fluorite-type PtSn2 (Fm-3m) by DFT-PBEsol -> lowest optical phonon at the zone centre (negative if imaginary) 131.2 cm⁻¹
CsCl-type FeRh, under biaxial strain of -4.5% in the (001) plane, other dimensions fixed by PET-OMat-S (machine-learned potential) -> lowest optical phonon at the zone centre (negative if imaginary) 238.4 cm⁻¹
ordered Hf0.6Zr0.4Se2 (P-3m1, #164), under biaxial strain of -0.5% in the (0001) plane by MACE-MPA-0+D3(BJ) (machine-learned potential) -> lowest optical phonon at the zone centre (negative if imaginary) 13.19 cm⁻¹
As1 Cl1 Ga2 (Pmn21, #31), under biaxial strain of -1% in the (001) plane by DFT-PBEsol -> lowest optical phonon at the zone centre (negative if imaginary) 43.37 cm⁻¹
ordered HgS0.5Se0.5 (R-3m, #166) by PET-OMat-S (machine-learned potential) -> lowest optical phonon at the zone centre (negative if imaginary) -116.7 cm⁻¹
Ge1 Si5 (I-4m2, #119) by GFN1-xTB (tight binding) -> lowest optical phonon at the zone centre (negative if imaginary) 96.33 cm⁻¹
Ba1 O1 S1 Sr1 (R3m, #160) by SevenNet-l3i5+D3(BJ) (machine-learned potential) -> lowest optical phonon at the zone centre (negative if imaginary) 83.14 cm⁻¹
ordered InP0.4Sb0.6 (I-4m2, #119) by SevenNet-0 (machine-learned potential) -> lowest optical phonon at the zone centre (negative if imaginary) 30.08 cm⁻¹
ordered Sc0.5Ga0.5N (R-3m, #166) by DFT-PBEsol -> lowest optical phonon at the zone centre (negative if imaginary) 134.7 cm⁻¹, mean electronic relative permittivity 8.986
Al3 As1 In3 P5 (P3m1, #156) by GFN1-xTB (tight binding) -> lowest optical phonon at the zone centre (negative if imaginary) 27.53 cm⁻¹
cubic antiperovskite Ca3NAs by DFT (r2SCAN) -> lowest optical phonon at the zone centre (negative if imaginary) 95.61 cm⁻¹
Ca3 O1 Si1 (Pm-3m, #221) by DFT (LDA) -> lowest optical phonon at the zone centre (negative if imaginary) 139.4 cm⁻¹
Co1 Ir2 Si6 (I4/mmm, #139) by PET-OMat-S (machine-learned potential) -> lowest optical phonon at the zone centre (negative if imaginary) 84.74 cm⁻¹
2H-WSe2, under biaxial strain of +3% in the (0001) plane, other dimensions fixed by PET-MAD-S 1.6+D3(BJ) (machine-learned potential) -> lowest optical phonon at the zone centre (negative if imaginary) 12.55 cm⁻¹
Li8HfO6 (R-3) by DFT-PBEsol -> lowest optical phonon at the zone centre (negative if imaginary) 197.8 cm⁻¹
As3 Ga1 In2 (I-4m2, #119), under biaxial strain of -1.6% in the (001) plane by DFT-PBE -> lowest optical phonon at the zone centre (negative if imaginary) 48.30 cm⁻¹